Calculations on Cs1 F3 In1 [Fm$\bar{3}$m] with HSE06 yield a calculated smallest direct band-gap energy E$_g$,dir of 4.26 eV.
Calculations on cubic lanthanum cobaltite with PBE yield a max. atomic moment of 1.29 μ_B, a spontaneous magnetization of 0.31 T, a magnitude of the spin polarisation P at the Fermi energy of 84 % and a magnetic energy difference ΔE = E$_{other}$ − E$_{FM}$ (lowest-energy other order) of 52 meV per magnetic atom. Measurements on LaCoO3 (perovskite, pseudocubic) find a saturation moment per atom of 0.7 μB (10 K, per Co, at 25 kOe in plane; epitaxial film, tensile-strained on SrTiO3/Si(100), SQUID magnetometry).
Calculations on Ba3 Sb1 [I4/mmm] with r2SCAN yield a crystal density of 4.43 g/cc, a cohesive energy of 2.96 eV/atom and a DOS at E$_F$ of 0.51 per eV per atom.
Calculations on Bi1 Br2 Ca1 [R$\bar{3}$m] with r²SCAN+rVV10 yield an enthalpy of formation of -1.69 eV/atom.
Calculations on NiRhSe2 [P-3m1] with r2SCAN yield a max. atomic moment of 0.96 μ_B, a spontaneous magnetization of 0.18 T, a magnitude of the spin polarisation P at the Fermi energy of 96 % and a magnetic energy difference ΔE = E$_{other}$ − E$_{FM}$ (lowest-energy other order) of 53 meV per magnetic atom.
Calculations on B1 O3 Sb1 [Pna2$_1$] (compare: mixture) with RPBE against the same mixture yield a RPBE formation energy with respect to the mixture of competing phases of 15 meV/atom.
Calculations on Te4 Ti1 Tl4 [P2$_1$/c] with HSE06 yield a calculated E$_g$ of 2.04 eV.
With PBE, we obtain for TiSi2C3 [R3m] a V/N of 11.4 Å³ per atom.
With r2SCAN, we obtain for Pt1 S6 Ta2 [C2/m] a V/N of 21.9 Å³ per atom.
Calculations on tetragonal scheelite bismuth vanadate [I4$_1$/a] with r2SCAN yield a shear modulus G of 46.9 GPa and a Young's modulus (Y) of 127 GPa.
With PBE, we obtain for N1 Pa1 Te1 [P4/nmm] a magnetization M of 0.00 μB/atom.
With r²SCAN+D4, we obtain for Bi2Sb4Te6Se3 [P-3m1] a V/N of 31.7 Å³ per atom.
With r²SCAN+U, we obtain for Fr2 Mn1 O6 Te1 [P$\bar{6}$m2] an enthalpy of formation of -1.61 eV/atom.
With HSE06, we obtain for SnP2F2 [Pm] a calculated E$_g$ of 1.39 eV.
Calculations on Fe1 Li3 Nb1 O5 [P1] with r²SCAN+U yield a V/N of 9.3 Å³ per atom.
With r2SCAN, we obtain for Cu1 Ni3 O4 [C2/m] a max. atomic moment of 1.57 μ_B, a spontaneous magnetization of 0.00 T and a magnetic energy difference ΔE = E$_{other}$ − E$_{FM}$ (lowest-energy other order) of -77 meV per magnetic atom.
With r²SCAN+D4, we obtain for C3 Cl4 S2 [Pc] a calculated E$_g$ of 1.99 eV.
Calculations on Ir1 Mn2 Pd1 [P4/mmm] with PBE yield a crystal density of 11.81 g/cc, an energy relative to the most stable decomposition products of 135 meV/atom, a cohesive energy of 4.89 eV/atom and a DOS at E$_F$ of 0.63 per eV per atom.
Calculations on Li2 Mg1 S2 [P6$_3$mc] with r²SCANh yield a magnetization M of 0.00 μB/atom.
Calculations on Ca2 In3 [P4/mbm] with r2SCAN yield a magnetization M of 0.00 μB/atom.
With r2SCAN, we obtain for Co2 H1 Pt1 Ti1 [P4/mmm] an enthalpy of formation of -0.30 eV/atom.
Calculations on Ce2W9O27 [Cmmm] with r2SCAN (remark: the magnetic order is undecided) yield a max. atomic moment of 0.89 μ_B, a spontaneous magnetization of 0.04 T, a magnitude of the spin polarisation P at the Fermi energy of 0.0 % and a magnetic energy difference ΔE = E$_{other}$ − E$_{FM}$ (lowest-energy other order) of 2 meV per magnetic atom.
With r2SCAN, we obtain for Rh2 Si2 Th1 [I4/mmm] a crystal density of 9.62 g/cc, a cohesive energy of 6.37 eV/atom and a DOS at E$_F$ of 0.544 per eV per atom.
With r²SCAN+U, we obtain for VO [Amm2] a spontaneous magnetization of 0.00 T and a magnetic energy difference ΔE = E$_{other}$ − E$_{FM}$ (lowest-energy other order) of -453 meV per magnetic atom.